[transition-state theory on rev-vdW-DF2//r2SCAN+rVV10] α-cristobalite SiO2(101) with 4.9 single silanols per nm², reaction O-AlH2(NMe3)* + H2O → O-AlH(OH)(NMe3)* + H2 (co-reactant's ligand exchange; following O-H* + AlH3(NMe3) → O-AlH2(NMe3)* + H2; the grafted Al is bonded to one O of the surface), 1.63 nm² cell (remark: r2SCAN+rVV10 missed its lab check on barriers; a higher saddle may lie on the way): log10 of the rate constant of crossing the barrier in s⁻¹ (from the adsorbed state, 300 °C) = 8.0, log10 of the rate constant of crossing the barrier in s⁻¹ (from the adsorbed state, 400 °C) = 8.5